Calculated properties

According to HSE06 on r2SCAN geometries, an O atom (bonded to 1 In, 1 Ga and 1 Zn; to 2 In, 1 Ga and 1 Zn without the defect; 1.89 Å from the defect) at interstitial H (charge -1; as a hydroxyl; nearest metals In at 2.4 Å, Ga at 2.5 Å, In at 2.5 Å, In at 2.6 Å and Zn at 2.7 Å) in amorphous In-Ga-Zn-O (In:Ga:Zn = 4:1:1) (remark: such values missed their lab check; a learned potential made the glass; it may ionize in a larger cell; metals trap two of the electrons, and in HSE06 such forms are almost never as stable as charge +1; includes a lasting rearrangement of the glass) has a ¹⁷O quadrupolar coupling constant C_Q of 4.67 MHz.
At the r2SCAN on HSE06 geometries level, the H–Zr complex (H$_{\mathrm{i}}$–Zr$_{\mathrm{Al}}$) in sapphire (Al$_2$O$_3$) (charge -2, spin 1, about C3 symmetry, nucleus: Zr with 1 H at 1.78 Å and 6 O at 2.15 to 2.26 Å, part of the defect and with the most spin) (remark: not checked against measurements) shows an e²qQ/h (⁹¹Zr) of 7.14 MHz.
According to r2SCAN+rVV10, a shorted capacitor of polar (Pca21) Hf0.5Zr0.5O2 (001) between O-ended RuO2(100) electrodes (8 cation planes thick, ordered alloy, rutile RuO2 strained to fit the film, abrupt single-domain model, polarization counted from cubic fluorite, with 1/2 N added for each outermost cation at its top interface, polarized away from the top interface, planes counted from the interface that the polarization points away from) (remark: not checked against measurements) has a plane-resolved DOS at E = E$_F$ in cation plane no. 7 of 0.0025 per eV per cation and a plane-resolved DOS at E = E$_F$ in cation plane no. 8 of 0.050 per eV per cation.
According to ωB97M-V//ωB97X-D3(BJ), the gas-phase oxidative addition Pt(CH3)2(CO) + HBr → PtH(CH3)2Br(CO) (remark: this method missed its lab check on transition metals' reaction enthalpies; a species has a lower, rearranged form) has a Δ$_r$H(298 K) of -66.1 kJ mol⁻¹, a reaction Gibbs energy Δ$_r$G at 100 °C and 1 bar of -12.2 kJ mol⁻¹, a reaction Gibbs energy Δ$_r$G at 200 °C and 1 bar of 2.5 kJ mol⁻¹, a reaction Gibbs energy Δ$_r$G at 300 °C and 1 bar of 17.0 kJ mol⁻¹ and a reaction Gibbs energy Δ$_r$G at 400 °C and 1 bar of 31.5 kJ mol⁻¹.
According to HSE06 (relaxed in HSE06), interstitial H in amorphous In-Sn oxide (In:Sn = 1:1) (remark: a learned potential made the glass; not checked against measurements; the RPA puts such levels lower in energy) has an intersite standard deviation of the (+1/-1) level position (hydride centres only in the -1 state) of 0.18 eV.
According to DFT-PBEsol, the band of the C-H stretch of CH3 bonded to N (the 5th highest in wavenumber of 6 such; one mode per cell) at the reacting site after the step Hf(NMe2)4 → Hf(NMe2)3* + NMe2* on bare AlN(10-10) (0.9 nm² cell) (remark: not checked against measurements; the product may have lower forms) has a per-cell infrared absorption intensity for light polarized normal to the surface of 0.2 km/mol.
According to DFT (r2SCAN), Se on O's site in bixbyite In2O3 (Ia-3) (net spin 0 μB at charge +4 and 1 μB at charge +3) (remark: it has rearranged away from the named sites; one charge is never the lowest (negative U); the host also self-traps holes; from an extrapolated curve; such barriers missed their lab check, and real ones can be far lower) has a Marcus barrier for hole capture in charge state +3 of 0.04 eV.
According to DD-r2SCAN, a Pb-for-Ga substitution in beta-Ga$_2$O$_3$ (on Ga bonded to 6 O at 2.00 Å on average, magnetization 0 μB per cell at charge +1 and 1 μB per cell at charge 0) (remark: one charge is never the lowest (negative U); the host also self-traps holes; such values missed their lab check) has a vertical emission energy for recombination of a valence band hole with the defect in charge state 0 of 2.79 eV.
According to DFT (r2SCAN), cleavage through a sheet of Ti on Mo sites in the (001) plane of MoSi2 (I4/mmm) (C11b structure, 2.44 Ti per nm² or 1 per 4 primitive cells of the plane, neutral cell, cut between atomic planes 1.33 Å apart, with Si outermost on both sides, with Ti on the relaxed surface after cleaving) has a Bader charge on Ti of 1.25 e, a shortest titanium-silicon distance of 2.547 Å and a Ti height above the topmost host atom of -0.93 Å.
According to RPBE//r2SCAN+rVV10, the etch step (*O)3SiBr + HF(g) → (*O)3SiF + HBr(g) (HF replacing Br) on α-cristobalite SiO2(101) with 4.9 single silanols per nm² (1.63 nm² cell) (remark: r2SCAN+rVV10 missed its lab check on barriers) has an energy barrier from the adsorbed reactants to the transition state of 1.63 eV.
According to PBEsol on HSE06 geometries, the Sc–N complex (Sc$_{\mathrm{Hf}}$–N$_{\mathrm{O}}$) in HfO$_2$ (Pca2$_1$) (charge +1, spin 1/2, on the O site with 3 Hf at a mean 2.10 Å, about C1 symmetry, nucleus: O with 3 Hf at 2.04 to 2.13 Å, 2.56 Å from the atom with the most spin) (remark: the electron may be partly the host's own) has an isotropic ¹⁷O hyperfine constant A$_{iso}$ of -8.33 MHz, an anisotropic ¹⁷O hyperfine coupling constant b (A∥ = a + 2b) of -6.60 MHz, a ¹⁷O C$_Q$ of 1.47 MHz and a spin-up minus spin-down electron count in the atom's Voronoi cell of 0.042 electrons.
According to harmonic transition-state theory on r2SCAN+rVV10//rev-vdW-DF2, the reaction SiH4* → SiH3* + H* on Si/Ti-terminated Ti5Si3(0001) (remark: the same calculation in rev-vdW-DF2 missed its lab check on barriers; run without spin, with rev-vdW-DF2's change with spin added; the program warned about an electronic state; it probably has a faster way to split) has a log10 k$_f$(200 °C) in s⁻¹ of 8.3, a log10 k$_f$(300 °C) in s⁻¹ of 9.2, a log10 k$_f$(400 °C) in s⁻¹ of 9.8, a base-10 logarithm of the per-site reverse rate constant in s⁻¹ at 300 °C and unit coverages of -0.4 and a log10 of the reactive sticking coefficient at 300 °C of 0.0.
According to HSE06 on r2SCAN geometries, a Zn atom (bonded to 4 O; 3.23 Å from the defect) at interstitial H (charge -1; as a hydroxyl; nearest metals Zn at 2.5 Å, Zn at 2.5 Å, In at 2.7 Å, In at 2.9 Å and Zn at 3.0 Å) in indium zinc oxide (amorphous, 1 In per 2 Zn) (remark: such values missed their lab check; a learned potential made the glass; it may ionize in a larger cell; metals trap two of the electrons, and in HSE06 such forms are almost never as stable as charge +1; includes a lasting rearrangement of the glass) has a C_Q (e²qQ/h) of ⁶⁷Zn of -32.3 MHz.
At the r2SCAN+rVV10 level, ClF$_3$ adsorbed on monolayer WSe$_2$ (freestanding) (molecularly adsorbed at 0.66 per nm²) (remark: not checked against measurements) shows an E$_{ads}$ (negative for stable adsorption) of -0.44 eV.
At the hybrid DFT (HSE06) level, a Ge interstitial in BN (F$\bar{4}$3m) (ground-state configuration along the migration path) (remark: not checked against measurements) shows a lowest principal value of the force dipole tensor at defect charge q = 0 (positive when it dilates the crystal) of 32.5 eV, a P$_2$ (q = 0), elastic dipole tensor eigenvalue with P$_1$ ≤ P$_2$ ≤ P$_3$ (positive for expansion) of 48.4 eV and a largest principal value of the elastic dipole tensor in charge state 0 (positive for lattice expansion) of 77.5 eV.
At the G0W0@ωB97X-D3(BJ)//ωB97X-D3(BJ) level, gaseous GeCl3(NHtBu) (name: (tert-butylamino)trichlorogermane) shows a BE of occupied level 1 (levels counted from the highest, degeneracies grouped) of 9.8 eV, a BE of occupied level 2 (levels counted from the highest, degeneracies grouped) of 11.7 eV, a BE of occupied level 3 (levels counted from the highest, degeneracies grouped) of 11.8 eV, a BE of occupied level 4 (levels counted from the highest, degeneracies grouped) of 12.0 eV, a BE of occupied level 5 (levels counted from the highest, degeneracies grouped) of 12.4 eV and a BE of occupied level 6 (levels counted from the highest, degeneracies grouped) of 12.6 eV.
According to DFT (r2SCAN), sodium solute at the Σ9 (114)[1$\bar{1}$0] coincidence-site-lattice symmetric tilt boundary in bcc molybdenum (energetically preferred site, 0.84 nm² of boundary area per solute atom) has a closest Na-Mo separation at the solute atom of 2.79 Å, a Bader charge of solute Na of 0.75 e and a sodium solute atomic volume from Voronoi analysis of 20.3 Å³.
According to PBEsol ΔSCF on r2SCAN+rVV10 geometries, an N atom (bonded to 2 C and Hf; one of 2 alike) of intact adsorbed Hf(NMe2)4 on bare Si0.5Ge0.5(100), with buckled dimers (p(2×2)) (coverage 0.82 per nm²) (remark: its lab check passed, but had no case like this; one random arrangement of the alloy; a bond of the surface opens) has a N 1s binding energy (referenced to the vacuum level of the adsorbate-free surface, calibrated to one measured line) of 403.10 eV.
At the PBEsol on HSE06 geometries level, the B–As complex (B$_{\mathrm{Ga}}$–As$_{\mathrm{N}}$) in wurtzite GaN (charge +1, spin 1/2, about Cs symmetry, nucleus: B with 3 N at 1.57 Å and 1 As at 2.22 Å, part of the defect, 2.22 Å from the atom with the most spin) shows a ¹¹B Fermi contact term A$_{iso}$ of -7.33 MHz, an axial part b of the boron-11 hyperfine tensor (where A∥ = a + 2b) of 4.15 MHz, a ¹¹B quadrupolar coupling constant C$_Q$ of 2.04 MHz and a spin-up minus spin-down electron count in the atom's Voronoi cell of 0.062 electrons.
According to LAK on r2SCAN geometries, an O atom (bonded to 1 In and 2 Zn; to 2 In and 2 Zn without the defect; 2.64 Å from the defect) at an O vacancy holding one H (charge +1; as H on metal; the missing O was bonded to 3 In and 1 Zn; nearest metals In at 2.1 Å, Zn at 2.4 Å, In at 2.6 Å, In at 2.7 Å and In at 3.0 Å) in indium zinc oxide (amorphous, 2 In per 1 Zn) (remark: such values missed their lab check; a learned potential made the glass; includes a lasting rearrangement of the glass) has a ¹⁷O quadrupolar coupling constant C_Q of 3.20 MHz.
At the PBEsol ΔSCF on r2SCAN+rVV10 geometries level, a C atom (bonded to 3 H and C; one of 3 alike) of intact adsorbed AlEt3 on (111)-oriented TiN with one NH on every N site of the next growth layer (coverage 1.08 × 10¹⁴ cm⁻²) (remark: not checked against measurements; an idealized termination; the hole is probably overscreened in this small cell) shows a core-level C 1s binding-energy shift (relative to C bonded to 3 H and C in gaseous AlEt3, after adding the adsorbate-free surface's work function) of -2.80 eV.
According to ωB97M(2) with measured sublimation enthalpies and rev-vdW-DF2's formation energy of the solid, the reaction Ti(C6H6)2(g) + 2 SiH3N(CH3)2(g) → TiSi2(s) + C6H6(g) + 2 CH3NCH2(g) + 3 C2H2(g) + 4 H2(g) (remark: the same calculation in ωB97M-V missed its lab check) has an enthalpy of reaction at 298 K of 7.18 eV.
At the DFT (r2SCAN) level, Ar trapped at a vacancy of N in HfN (Fm-3m) (Ar next to 6 Hf and 12 N) shows a Bader charge on Ar of -0.39 e and a V$_{Bader}$(Ar) of 14.9 Å³.
According to r2SCAN on HSE06 geometries, a Bi-for-Si substitution in sinoite (N$_2$OSi$_2$) (charge 0, spin 1/2, about C1 symmetry, nucleus: O with 1 Si at 1.63 Å and 1 Bi at 2.10 Å, with the most spin) (remark: the sign means little, as η is near 1) has a ¹⁷O C$_Q$ of 4.12 MHz.
At the DFT (r2SCAN) level, a Zn atom (bonded to 4 O; 3.80 Å from the defect) at an O vacancy (charge +2; the missing O was bonded to 1 Ga and 2 Zn; nearest metals Zn at 1.9 Å, Ga at 2.4 Å, Zn at 2.4 Å, Ga at 2.7 Å and Zn at 2.8 Å) in gallium zinc oxide (amorphous, 1 Ga per 1 Zn) (remark: not checked against measurements; a learned potential made the glass; without the cell's charged background, about 0.2 eV higher per unit of positive charge; with the core hole its sign may differ) shows a Zn 1s binding energy shift without final-state effects, relative to the Zn average in the defect-free film of 0.56 eV and an initial-state zinc 1s core-electron binding energy minus that of the same atom without the defect of 0.15 eV.
At the r2SCAN+rVV10 level, the reaction La-O + NH3 → La-NH2 + H-O of one molecule with one La-O bond in amorphous La2Si2O7 (at one 2.68 Å bond picked as typical, with the attacked La bonded to 7 O, and the leaving O to 1 Si and 3 La at angles of 88°, 102° and 105° to the bond) (remark: this method missed its lab check on reaction energies; a learned potential made the glass; other bonds change too; the search is unsure in glasses with a metal; includes a lasting rearrangement of the glass) shows a reaction free energy ΔG (T = 25 °C, p = 1 bar for each gas) of 1.83 eV, a reaction free energy ΔG (T = 400 °C, p = 1 bar for each gas) of 2.48 eV and a reaction free energy ΔG (T = 900 °C, p = 1 bar for each gas) of 3.31 eV.
According to hybrid DFT (HSE06), H interstitial in the interfacial region of amorphous SiO$_2$ on the (010) surface of β-Ga$_2$O$_3$ (1.6 Å into the amorphous SiO2 from interface 2, bonded to 1 O at charge +1, bonded to 1 Ga at charge -1, Fermi level at the VBM of β-Ga2O3, against H2 molecules) (remark: one site in one model; its depth differs with its charge; not checked against measurements) has a formation energy (q = -1) of 3.69 eV.
At the rev-vdW-DF2 level, the band of the symmetric N-H stretch of hydrogen-bonded NH2 bonded to Si (one mode per cell) at the reacting site after the step N-H* + RuCp2 → N-Ru(C5H5)* + CpH on β-Si$_3$N$_4$(0001) surface terminated with 6.0 NH$_2$ and 6.0 NH per nm² (1.5 nm² supercell) (remark: the product may have lower forms) shows an average interatomic distance in the bonds that stretch of 1.024 Å.
At the hybrid DFT (HSE06) level, a Nb-for-Zr substitution in monoclinic O$_2$Zr (P2$_1$/c) (charge -1, spin 1, about C1 symmetry, nucleus: O with 2 Zr at 2.01 to 2.09 Å and 1 Nb at 2.13 Å, 2.13 Å from the atom with the most spin) shows a p-orbital spin population in the atom's PAW sphere of 0.008 electrons.
At the r2SCAN molecular dynamics level, one impact of a neutral 25 eV Kr atom on Br/Si(100)-(2×1) (two Br per dimer, one on each atom) (0° incidence (along the normal), aimed 0.1 Å from the top Si atom, passing an Br 2.1 Å above the top at 0.77 Å and an Si at the top at 0.10 Å, slab temperature 0 K, depths from the uppermost host atom, positive into the slab) (remark: one trajectory, not a mean) shows a potential energy change at 1.3 fs of -0.02 eV, a potential energy change at 9.8 fs of 0.04 eV, a potential energy change at 18.4 fs of 0.69 eV, a potential energy change at 27.3 fs of 4.55 eV, a potential energy change at 38.4 fs of 11.62 eV and a potential energy change at 41.3 fs of 10.41 eV.
At the HSE06 + transition-state theory with r2SCAN prefactors level, hydrogen interstitial (H_i) in amorphous Sn-Zn oxide with Sn:Zn = 1:2 (number of atoms: 154, sample index: 5) (remark: a learned potential made the glass; the activation energy is too high, to judge by measurements on In-Ga-Zn oxides) shows a log10 D (cm²/s) at 100 °C, q = +1 of -15.5, a log10 D (cm²/s) at 200 °C, q = +1 of -12.5, a log10 D (cm²/s) at 300 °C, q = +1 of -10.6 and a log10 D (cm²/s) at 400 °C, q = +1 of -9.2.
At the DFT (r2SCAN) level, hafnium impurity at the CSL Σ5 (210)[001] symmetric tilt boundary in fcc rhodium (solute coverage of one atom per 0.81 nm²) (remark: only its sign was checked against measurements; the host has moments that may be an artifact) shows a Rice-Wang embrittlement energy per solute atom, signed negative for embrittlers and positive for cohesion enhancers, solute at its lowest-energy site on either fracture surface of 0.13 eV and a segregation-induced change in ideal work of fracture per unit area, solute at its most stable site on either fracture surface of 0.03 J m-2.